Computed values

Task: estimate the r²SCAN+rVV10 result for triclinic NaLuSi2O4(OH)4 in P1.
Answer: density 4.39 g/cm^3 and cohesive energy (E_coh) 5.34 eV per atom

Task: estimate the r²SCAN result for tetragonal CsAuI2Cl in I4/mmm.
Answer: density 5.29 g/cm^3 and energy above the lowest-energy combination of other phases 3 meV/atom

Task: estimate the r²SCAN+rVV10 result for monoclinic bismuth scandium gallium oxide (Bi2ScGaO6) in Pm.
Answer: density 7.61 g/cm^3, energy above the lowest-energy combination of other phases 43 meV/atom and cohesive energy (E_coh) 5.06 eV per atom

Task: estimate the r²SCAN result for tetragonal Gd2MgNi2 intermetallic in P4/mbm.
Answer: density 7.40 g/cm^3 and electronic DOS g(E_F) 0.72 per eV per atom

Q: What does r²SCAN+rVV10 give for Cs2LiFeO4 in I-4?
A: The density is 4.67 g/cm^3, the energy above the lowest-energy combination of other phases is 66 meV/atom and the cohesive energy (E_coh) is 4.12 eV per atom.

Q: What does r²SCAN+rVV10 give for orthorhombic Li2SiS3 in Cmc2_1?
A: The density is 1.98 g/cm^3, the energy above the lowest-energy combination of other phases is -14 meV/atom and the cohesive energy (E_coh) is 4.09 eV per atom.
Experimentally, it has a density of 1.97 g/cm³ (equilibrium orthorhombic, calculated from lattice parameters).

Task: estimate the r²SCAN+rVV10 result for orthorhombic cesium palladium phosphide (Cs2PdP2) in Cmcm.
Answer: density 4.63 g/cm^3, energy above the lowest-energy combination of other phases -95 meV/atom and cohesive energy (E_coh) 3.29 eV per atom

Task: estimate the r²SCAN result for monoclinic Pb3(AsO4)2 in C2.
Answer: density 7.45 g/cm^3, energy above the lowest-energy combination of other phases -65 meV/atom and cohesive energy (E_coh) 4.29 eV per atom
In the lab, Pb3(AsO4)2 (phase not stated) shows a density of 7.8 g/cm³.

Q: What does r²SCAN give for TiMnBe in Imma?
A: The density is 4.92 g/cm^3 and the cohesive energy (E_coh) is 4.04 eV per atom.

Task: estimate the r²SCAN result for monoclinic lanthanum magnesium nickel boride (LaMgNi4B4) in C2.
Answer: density 6.05 g/cm^3, energy above the lowest-energy combination of other phases 97 meV/atom, cohesive energy (E_coh) 5.26 eV per atom and electronic DOS g(E_F) 0.35 per eV per atom

Task: estimate the GGA-PBE result for monoclinic calcium copper lead phosphide (Ca6CuPb2P) in P2_1/c.
Answer: density 3.91 g/cm^3, energy above the lowest-energy combination of other phases 100 meV/atom, cohesive energy (E_coh) 2.98 eV per atom and electronic DOS g(E_F) 0.03 per eV per atom

Q: What does r²SCAN give for rhombohedral Nb2Ni2Be15 intermetallic in R-3m?
A: The density is 4.22 g/cm^3, the energy above the lowest-energy combination of other phases is -3 meV/atom, the cohesive energy (E_coh) is 4.44 eV per atom and the electronic DOS g(E_F) is 0.30 per eV per atom.